LDA run on W3Ge2Si4 (C2/m), (100) surface, 11.8 Å film finished: E_surf = 2.60 J m⁻²
r2SCAN run on B2PSb(11-20) slab (P3m1), 6.9 Å thick (remark: doubtful: it includes the strain energy of another functional's geometry) finished: E_surf = 0.89 J m⁻²